Simulation summary

1. substrate-free MoS2 monolayer with sulfur vacancies on 1/16 of its top-face S sites and adsorbed MoF6, molecularly adsorbed at 0.72 per nm²: r2SCAN+rVV10 (remark: the gap nearly closes, so it's sensitive to the cell and method) shortest nonbonded distance from adsorbate F to surface Mo 3.57 Å, largest change in Mo-F bond length on adsorption 0.019 Å